First-principles data

When nickel interstitial in amorphous Nb₂O₅ (charge 0, mean over cells' lowest sites) is calculated with HSE06 on r2SCAN geometries (remark: not checked against measurements; a learned potential made the glass; charge or spin leaves the guest in some cells; an electronic state is unsure), the insertion energy relative to an isolated Ni atom is -2.45 eV.
When rhenium interstitial in amorphous W₄N (relaxed from the largest voids, mean over sites) is calculated with RPBE on r2SCAN geometries (remark: not checked against measurements; a learned potential made the glass), the solution energy with bulk rhenium as the reference state is 1.22 eV.